First-principles data

amorphous Na2Si2O5, V on Si's site by HSE06 (remark: this method missed its lab check; a learned potential made the glass; HSE06 spreads holes too much in silica; often inside a band) => standard deviation over sites of the vertical level above valence band (charge 0 to -1) 0.43 eV
amorphous Hf2Si2O5N2, B on Si's site, mean over sites, Fermi level at the valence band's top, against α-rhombohedral B and Si by r²SCAN (remark: the same calculation in HSE06 failed its lab check in oxides; a learned potential made the glass) => formation energy (charge 0) 2.79 eV, formation energy (charge -1) 3.20 eV
amorphous Se<sub>0.45</sub>Ge<sub>0.35</sub>Sb<sub>0.2</sub> by r2SCAN with HSE06's shift (remark: a learned potential made the glass; this method failed a lab check: Tauc gap, between like materials) => computed Tauc gap 0.734 eV
amorphous S<sub>0.58</sub>As<sub>0.21</sub>Ge<sub>0.21</sub> by r2SCAN+rVV10 (remark: a learned potential made the glass; this method failed its lab check; its conductivities tend to be low) => Allen-Feldman thermal conductivity (600 K) 0.207 W/(m K)
amorphous Se<sub>0.92</sub>Ga<sub>0.08</sub> by r2SCAN with HSE06's shift (remark: a learned potential made the glass) => refractive index at 1550 nm 2.673
amorphous Zn<sub>0.5</sub>Si<sub>0.3</sub>W<sub>0.2</sub>O<sub>x</sub> by r2SCAN+rVV10 (remark: a learned potential made the glass) => Cahill-Pohl minimum thermal conductivity at 300 K 0.76 W/(m K), Cahill-Pohl minimum thermal conductivity at high temperature 0.82 W/(m K), longitudinal speed of sound 3.99 km/s, transverse speed of sound 2.21 km/s
amorphous Si<sub>0.95</sub>P<sub>0.05</sub>O<sub>x</sub> by r2SCAN+rVV10 (remark: a learned potential made the glass) => density 2.238 g/cm³, Young's modulus 61.748 GPa, mean coordination of the cations 3.995, mean bond length 1.619 Å, formation energy -2.909 eV/atom
amorphous Se<sub>0.5</sub>Sb<sub>0.2</sub>S<sub>0.16</sub>Ge<sub>0.14</sub> by r2SCAN+rVV10 (remark: a learned potential made the glass; this method failed its lab check; its conductivities tend to be low) => Allen-Feldman thermal conductivity (600 K) 0.153 W/(m K)
amorphous Si73Ge27 oxide by r2SCAN+rVV10 (remark: a learned potential made the glass; the cells have voids) => density 2.61 g/cm³
amorphous silicon calcium yttrium oxynitride (Si<sub>0.72</sub>Ca<sub>0.17</sub>Y<sub>0.11</sub>O<sub>1.291</sub>N<sub>0.323</sub>) by r2SCAN+rVV10 (remark: a learned potential made the glass) => density 3.00 g/cm³
amorphous Ge26Sn5Se69 by r2SCAN with HSE06's shift (remark: a learned potential made the glass) => refractive index at 1550 nm 2.554
amorphous Sb<sub>0.4</sub>Te<sub>0.35</sub>Ge<sub>0.25</sub> by r2SCAN+rVV10 (remark: a learned potential made the glass) => density 5.806 g/cm³, Young's modulus 28.992 GPa, mean coordination 2.977, mean bond length 2.771 Å, formation energy 0.081 eV/atom
amorphous tin indium gallium oxide (In/(Sn+In+Ga) = 0.24, Ga/(Sn+In+Ga) = 0.18) by r2SCAN+rVV10 (remark: a learned potential made the glass) => density 6.40 g/cm³
amorphous Sn39In22Zn22Al17 oxide by r2SCAN+rVV10 (remark: a learned potential made the glass) => electronic dielectric constant 4.03, static dielectric constant 13.8
amorphous Zn58In42 oxide by r²SCAN (remark: a learned potential made the glass) => static dielectric constant 14.362
amorphous La<sub>0.76</sub>Zr<sub>0.24</sub>O<sub>x</sub> by r2SCAN+rVV10 (remark: a learned potential made the glass) => density 6.030 g/cm³, Young's modulus 85.928 GPa, mean coordination of the cations 6.460, mean bond length 2.393 Å, formation energy -3.691 eV/atom